Ge1 S5 Sc5 (C2/m) by phonons alone in r²SCAN, at 300 K → conduction-electron mean free path at 300 K calculated with r2SCAN plus any correction for spin-orbit interaction 12.5 nm, phonon-limited electrical resistivity at 300 K 26.21 uOhm cm
Ba3 Ir1 (Pnma) by r2SCAN → max. atomic moment 0.02 μ_B, μ_0M_s 0.02 T, magnitude of the spin polarization at the Fermi level 1 %
Mg1 Zr3 (Pm-3n) by r2SCAN → line resistivity at 8 nm linewidth and 300 K (square cross-section, r2SCAN with any spin-orbit coupling correction) 97.5 uOhm cm, Drude relaxation time at 300 K (r2SCAN, with any spin-orbit correction) 5.2 fs, r2SCAN Ziman electron-phonon resistivity at 77 K, SOC-corrected where applicable 15.64 uOhm cm, r2SCAN plasma energy including any spin-orbit correction 3.43 eV, (1/ρ)(dρ/dT) of the phonon-limited resistivity at 300 K in r2SCAN with any SOC correction 0.348 % per K, maximum-to-minimum directional resistivity ratio from r2SCAN with any spin-orbit coupling correction 1.00
Al10 Pr1 Ru2 (Cmcm) by r2SCAN → bulk elastic modulus 121 GPa
Ga1 Gd1 O3 (Pnma) by r2SCAN → phonon mean-free-path at a normalised accumulated thermal conductivity of 0.5 at 300 K (Peierls–Boltzmann equation, r²SCAN) 59.2 nm, 4-phonon to total scattering rate ratio for heat-carrying modes (phonon BTE, r2SCAN, 300 K) 5.8 %
Bi5 Fe2 O12 (C2/m) by PBEsol+DMFT at 600 K with no U on the anions, paramagnetic, from the conductivity under 0.5 eV → effective plasma frequency ω_p from the DMFT optical spectral weight below 0.5 eV 1.13 eV
N1 Ni2 W3 (P4_132) by r2SCAN → spin polarization of the current (negative for minority spin) 0.00 %, lowest Drude plasma frequency in any crystal direction 1.58 eV, max. eigenvalue of the ω_p tensor 1.58 eV, resistivity scaling figure of merit ρ_0 × λ 37.9 10⁻¹⁶ Ω m², ρ_0λ along the optimal transport axis 37.9 10⁻¹⁶ Ω m², ρλ figure of merit along the least favorable axis 37.9 10⁻¹⁶ Ω m²
B20 RuGe, temperature: 300 by Boltzmann equation in PET-MAD, on a structure that the potential relaxed and DFT didn't → average phonon thermal conductivity at 300 K from Boltzmann transport with an ML potential 6.51 W m-1 K-1, lattice thermal conductivity along the most conductive direction at 300 K from the Boltzmann transport equation with a machine-learned potential 6.51 W m-1 K-1, lowest principal lattice thermal conductivity (LTC) at 300 K from a phonon BTE calculation with a machine learning potential (MLP) 6.51 W m-1 K-1, max/min LTC anisotropy at 300 K (MLIP-BTE) 1.00, orientation-averaged phonon thermal conductivity at 300 K excluding phonon-isotope scattering (BTE with MLIP force constants) 6.70 W m-1 K-1, mean relative phonon linewidth at 300 K (BTE, machine-learning potential) 1.08 %